Computed values

| compound | case | theory | remark | result |
|---|---|---|---|---|
| SiO2 layer on the 4H-SiC(11-20) surface | O vacancy (charge +2; 0.6 Å into the amorphous SiO2 from the interface; nearest its centre are Si at 1.9 Å, O at 2.1 Å and Si at 2.2 Å) in a stack | PBEsol on HSE06 geometries | atoms' shifts narrowly missed their lab check; one small model of the interface | defect-induced initial-state O 1s core-level shift for one atom 3.4 Å from the defect center 0.84 eV; defect-induced initial-state Si 2p core-level shift for one atom 3.4 Å from the defect center 1.04 eV; defect-induced initial-state O 1s core-level shift for one atom 3.5 Å from the defect center 0.93 eV; defect-induced initial-state Si 2p core-level shift for one atom 3.6 Å from the defect center 0.96 eV; defect-induced initial-state O 1s core-level shift for one atom 3.6 Å from the defect center 0.80 eV |
| interface model of monoclinic HfO2(001) on a-SiO2 | O vacancy with 2 Al in place of 2 Hf beside it (charge 0; 1.3 Å into the monoclinic HfO2 from the interface; nearest its centre are O at 2.1 Å, Al at 2.2 Å and Al at 2.3 Å) in a stack | PBEsol on HSE06 geometries | atoms' shifts narrowly missed their lab check; one small model of the interface | defect-induced initial-state O 1s core-level shift for one atom 2.1 Å from the defect center -0.05 eV; initial-state defect-induced O 1s BE shift (mean of 2 atoms, 2.4 Å from the defect's centre, 3rd highest of 3 sorts there) -0.24 eV; defect-induced initial-state O 1s binding-energy shift for one atom 2.4 Å from the defect center (2nd highest value among 3 site types at that distance) -0.04 eV; defect-induced initial-state O 1s binding-energy shift for one atom 2.4 Å from the defect center (highest value among 3 site types at that distance) 0.19 eV; defect-induced initial-state Si 2p core-level shift for one atom 3.0 Å from the defect center -0.03 eV; defect-induced O 1s BE shift without final-state effects (one atom 3.1 Å from the defect center, lower signed value of the 2 site types there) -0.27 eV |
| SiO2 on the polar faces of GaN | O vacancy with added H (charge +3; 1.6 Å into the amorphous SiO2 from the interface at the Ga face (0001) of GaN; nearest its centre are H at 0.0 Å, O at 1.0 Å and O at 1.9 Å) in a stack | PBEsol on HSE06 geometries | atoms' shifts narrowly missed their lab check; one small model of the interface; atoms move off their sites; the passivant doesn't stay bonded at the defect | defect-induced ΔEB(O 1s) (initial state, one atom 3.4 Å from the defect center, higher of 2 distinct values there) 1.89 eV; defect-induced initial-state Ga 2p core-level shift for one atom 3.4 Å from the defect center 1.03 eV; defect-induced initial-state N 1s core-level shift for one atom 3.6 Å from the defect center 1.24 eV; defect-induced initial-state O 1s core-level shift for one atom 3.6 Å from the defect center 1.44 eV |
| amorphous SiO2 on an amorphous InGaZnO4 substrate | O vacancy with added N (charge +5; 0.5 Å into the amorphous InGaZnO4 from the interface; nearest its centre are N at 0.0 Å, O at 1.2 Å and O at 1.4 Å) in a stack | PBEsol on HSE06 geometries | atoms' shifts narrowly missed their lab check; one small model of the interface; includes a wider rearrangement of the stack; an unsure alignment; atoms move off their sites; the passivant doesn't stay bonded at the defect | defect-induced ΔEB(O 1s) (initial state, one atom 3.0 Å from the defect center, higher of 2 distinct values there) 1.02 eV; defect-induced initial-state O 1s core-level shift for one atom 3.2 Å from the defect center 1.23 eV; defect-induced initial-state Zn 2p core-level shift for one atom 3.3 Å from the defect center 0.43 eV; defect-induced initial-state Ga 2p core-level shift for one atom 3.3 Å from the defect center 0.58 eV; defect-induced initial-state O 1s core-level shift for one atom 3.4 Å from the defect center 1.02 eV; defect-induced O 1s BE shift without final-state effects (one atom 3.5 Å from the defect center, lower signed value of the 2 site types there) 0.56 eV |
| amorphous Al2O3 on an amorphous InGaZnO4 substrate | O vacancy with added 2 H (charge +2; 1.7 Å into the amorphous InGaZnO4 from the interface; nearest its centre are H at 1.4 Å, O at 1.6 Å and Zn at 2.1 Å) in a stack | PBEsol on HSE06 geometries | atoms' shifts narrowly missed their lab check; one small model of the interface | defect-induced initial-state O 1s core-level shift for one atom 5.9 Å from the defect center 0.57 eV |